First-principles data

| formula | space group | case | theory | remark | result |
|---|---|---|---|---|---|
| Hf2Rh3In2 intermetallic | No. 160 | (01-15) surface | r²SCAN | - | specific surface energy 1.73 J m-2 |
| Ca2PO3N | No. 62 | - | r2SCAN+rVV10 | - | mass density 3.37 g/cm^3; decomposition energy ΔEd (compound minus competing phases) -18 meV atom⁻¹; E_coh 5.76 eV atom⁻¹ |
| MgFeGe (magnesium iron germanide) | No. 129 | - | r²SCAN | - | shear modulus G 46 GPa; Young's modulus 118 GPa |
| HfWO4 (hafnium tungsten oxide) | No. 13 | - | r2SCAN+rVV10 | - | volume 11.7 Å^3/atom |
| K2Ni2TeO6 | C2/m | start: r²SCAN | spin-polarised G₀W₀@r2SCAN (with r2SCAN+U's spin-orbit coupling added) | - | Eg (r²SCAN+G₀W₀+SOC) 4.04 eV; energy separation between spin-up and spin-down conduction band minima from single-shot GW on r2SCAN with SOC 0.00 eV; spin-orbit-corrected offset of the lowest empty d level above EC in single-shot GW starting from r2SCAN 1.35 eV |
| MnGaAl intermetallic | No. 129 | - | r²SCAN | - | magnetic moment 0.00 μ_B/atom |
| CaMg2Bi2 intermetallic | No. 156 | - | r²SCAN | - | magnetic moment 0.00 μ_B/atom |
| RuSb3 | Im-3 | - | r²SCAN | - | calculated VBM–CBM gap 0.00 eV |
| Cs2MnO4 | Pnma | - | r2SCAN+U | the magnetic order is undecided | largest atom-resolved magnetic moment 0.82 μB; saturation magnetization 0.08 T; energy change from FM to the most stable non-FM ordering 0.0 meV per magnetic atom |
| Tl6SnBr8 (thallium tin bromide) | No. 225 | (311) surface | r2SCAN+rVV10 | - | specific surface energy 0.21 J m-2 |
| cesium silver antimony chloride double perovskite | No. 225 | - | r2SCAN+rVV10 | - | calculated VBM–CBM gap 1.56 eV |
| LaSnO (lanthanum tin oxide) | No. 129 | (001) surface, slab: large | the study of adsorption in HSE06 (starting from r2SCAN+rVV10's structures) | - | hybrid-DFT (HSE06) adsorption energy for *H -0.81 eV |
| Pd4Au3In intermetallic | No. 139 | - | r²SCAN | - | B0 160 GPa |
| ScNiCu intermetallic | No. 74 | - | r²SCAN | - | shear modulus G 61 GPa; Young's modulus 160 GPa |
| Na2MgBr4 | Pbam | (110) surface | r2SCAN+rVV10 | - | CO adsorption energy with the functional used in this calculation -0.35 eV |
| AgInSiS4 | No. 82 | - | r²SCAN | - | shear modulus G 15 GPa; Young's modulus 39 GPa |
| CaNi2Al intermetallic | No. 194 | - | r²SCAN | - | formation energy -0.36 eV atom⁻¹ |
| Ag2InBS4 | No. 82 | - | HSEsol | - | calculated VBM–CBM gap 2.15 eV |
| magnesium scandium selenide spinel(110) surface | - | - | r²SCAN | - | r2SCAN energy change on adsorption of H2 without dissociation -0.19 eV |
| orthorhombic barium bromide | No. 62 | - | r²SCAN | - | magnetic moment 0.00 μ_B/atom |
| normal spinel magnesium aluminate | - | V_O[0], oxygen chemical potential at its upper limit | r2SCAN+U | - | E_f 7.38 eV |
| orthorhombic Sb2Se3 | Pnma | - | r2SCAN+D4 | - | shear modulus G 13 GPa; Young's modulus 33 GPa |
| Ca3SnSe4 | Pmmm | - | r2SCAN+rVV10 | - | magnetic moment 0.00 μ_B/atom |
| SrInF5 | C2/c | - | r2SCAN+rVV10 | - | formation energy -3.51 eV atom⁻¹ |